Magnéli phase Ti7O13 / r²SCAN+U / phonon cut-off frequency ν_max 829 cm^-1 / highest zone-center longitudinal optical phonon frequency 829 cm^-1 / mean phonon frequency 383 cm^-1 / first-moment Debye temperature 734 K / largest gap in the phonon spectrum 0 cm^-1 / zero-point energy 71.2 meV atom⁻¹
Hf7ZrO16 in P-1, No. 2, 600 K / r2SCAN / ω at 50% κ_ph accumulation 67 cm^-1 / ω at 90% κ_ph accumulation 352 cm^-1